First-principles data

PBEsol run on BaMnAu2 (P4/mmm) finished: calculated band gap = 0.0 eV
LDA run on Cd4ZnTe5 (100) surface (Imm2), 9.2 Å thick layer finished: calculated band gap = 1.5 eV [experiment: Cd0.8Zn0.2Te (alloy, F-43m): optical gap = 1.57 eV (300 K, transmission cut-on energy, optical transmission)]
PBE0@PBE run on HfOS (P213), (001) surface, 8.4 Å film finished: calculated band gap = 4.0 eV
SCAN run on Al6SbAs5 (P31m) finished: calculated band gap = 1.8 eV